When VMnC<sub>2</sub> (P-6m2) is calculated with DFT (LDA), the cell volume per atom is 8.1 Å³ per atom.

When HfTiI8 (P2) (+0.5% uniaxial strain along [100]) is calculated with DFT-PBE (remark: doubtful), the electron effective mass m* is 2.32 m_0.

We ran PET-OMAD-S (machine-learned potential) on Ge2C (P-3m1) (remark: without LO-TO splitting) and found that its top zone-centre optical mode is 655 cm⁻¹.

We ran GW (G₀W₀@LDA) on sodium monoxide (P6<sub>3</sub>/mmc) and found that its theoretical minimum direct band gap is 3.278 eV.